Computed values

r2SCAN meta-GGA gives a (010)-oriented surface of monoclinic As5BGa2In2 (space group Cm) (film thickness 7.9 Å) a surface energy σ of 0.5 J m-2. HSE06@PBE predicts that a (100)-oriented surface of orthorhombic Mg2SSe (space group Pmmn) (film thickness 7.5 Å) has a calculated smallest valence-to-conduction band gap at the same k-point of 2.530 eV. r2SCAN+D3(BJ) predicts that In substituting for Ti in HfTiS2Se2 (space group P2/m) (1 in 4) has a density of states N(E) averaged over approximately EF ± 0.4 eV of 0.251 states/eV per atom. HSE06 hybrid DFT gives Y(Pt)^× in cubic MgPt2Y (space group Fm-3m) (32-atom cell, chemical potentials of the pure elements) (remark: doubtful: it includes the strain energy of another functional's geometry) a formation energy of 2.4 eV. PET-OMat-S (machine-learned potential) predicts that a (100)-oriented surface of tetragonal MoW3 (space group I4/mmm) (film thickness 4.5 Å) has a surface energy σ of 2.9 J m-2. HSE06 hybrid DFT predicts that Te(Os) in rhombohedral Li2NbO6Os (space group R-3) (1 out of 4) (remark: not the ground state) has a net spin magnetic moment per cell of 8 Bohr magnetons and a maximum local spin moment of 1.288 Bohr magnetons. r2SCAN+rVV10 gives a (110)-oriented surface of cubic Ni2ScZr (space group Fm-3m) (film thickness 11.1 Å) a density of states N(E) averaged over approximately EF ± 0.2 eV of 0.799 states/eV per atom. r2SCAN+rVV10 predicts that a (100)-oriented surface of monoclinic Co2Fe8Si (space group C2/m) (film thickness 13.7 Å) has an electron work function of 4.5 eV. r2SCAN meta-GGA predicts that a 2D sheet of rhombohedral InNbO3 (space group R-3) (1-layer slab) has an EA of 3.2 eV. optB88-vdW gives V(Pd)^× (13-fold site) in tetragonal AlPd3 (space group P4/mbm) (supercell of 32 atoms) a density of states N(E) averaged over approximately EF ± 0.4 eV of 0.548 states/eV per atom. r2SCAN meta-GGA predicts that the (11-20) surface of Mg2Ni3In (space group P63/mmc) (7.6 Å film) has a surface energy σ of 1.4 J m-2. AM05 gives tetragonal Ga5La4Y (space group P4/mmm) (remark: doubtful: it includes the strain energy of another functional's geometry) a formation energy from the elements of -0.6 eV per atom. DFT-LDA predicts that monoclinic Co5Pd2 (space group C2/m) has a density of states N(E) averaged over approximately EF ± 0.2 eV of 1.134 states/eV per atom, a spin polarisation in the vicinity of the Fermi level of -69.13 % and a maximum local spin moment of 1.741 Bohr magnetons. HSE06 hybrid DFT predicts that In(Mg) in monoclinic As2LaMgNi2 (space group C2/m) (1 out of 4) (remark: doubtful: it includes the strain energy of another functional's geometry) has a substitution energy E_sub of 1.3 eV. r2SCAN meta-GGA gives a (010)-oriented surface of orthorhombic N2Ti3Zr (space group Amm2) (film thickness 3.5 Å) a surface energy σ of 2.3 J m-2. DFT (PBEsol) gives a (100)-oriented surface of orthorhombic Ge2Pd2Pt (space group Cmc21) (film thickness 7.6 Å) (remark: doubtful) a density of states N(E) averaged over approximately EF ± 0.2 eV of 0.452 states/eV per atom.